At the HSE level, Ba2PtNi(11-20) surface in R3m, no. 160 (4.3 Å film) shows a theoretical electronic band gap of 0.00 eV.
At the HSE03+SOC level, Rh2Pt(0001) surface in P-3m1, no. 164 (6.6 Å film) shows a theoretical electronic band gap of 0.00 eV.
According to r²SCAN, Mg4Ga2N(110) surface in I41/amd, no. 141 (4.5 Å film) has a theoretical electronic band gap of 0.00 eV.
At the sX-LDA level, SrZrSe3 in Pnma, no. 62 shows a theoretical electronic band gap of 0.56 eV.
At the GGA-PBEsol level, CaZn2GaSi(100) surface in I-4m2, no. 119 (4.0 Å film) shows a theoretical electronic band gap of 0.00 eV.
According to HSE, RbLiH2Br2Cl2 in C2, no. 5 has a theoretical electronic band gap of 5.65 eV.
According to rVV10, TaNbVWTe8 in Cm, no. 8 has a theoretical electronic band gap of 0.00 eV.
According to HSE, Ba3ZnNi2O6 in C2 has a theoretical electronic band gap of 2.84 eV.